Calculated properties

With r2SCAN+rVV10, we obtain for a neutral cadmium vacancy (V_Cd) in rocksalt cadmium monosulfide (Cd-rich) a defect formation energy of 3.2 eV.
Calculations on Sm3AlO6 (space group Cmc21) with HSE06 (remark: 4f levels left out) yield a calculated band gap of 5.9 eV.
With r²SCAN, we obtain for MgPt2Zn (space group I4/mmm) a density of 13.52 g/cm³, an energy above competing phases of -2 meV/atom, a cohesive energy of 4.42 eV/atom and a states at Fermi level of 0.22 per eV per atom.
With optB86b-vdW, we obtain for Pt14Te25 (space group P3) a volume of 24 Å³ per atom.
Calculations on V₁₀S₂₁ (space group P1̄) with r2SCAN+rVV10 (remark: the magnetic order is undecided) yield a net moment of 0.5 μB per atom.
Calculations on a (107)-oriented Nd₂Ni₂In surface (space group I4₁/amd) (without spin polarization) with r²SCAN yield a surface energy of 1.1 J/m².
Calculations on Cu₂S₃ (space group P3m1) with r²SCAN yield an energy of formation of -0.2 eV per atom.
Calculations on ordered CdSn₀.₆Ge₀.₄N₂ (space group Pna2₁) with r²SCAN yield a volume of 15 Å³ per atom.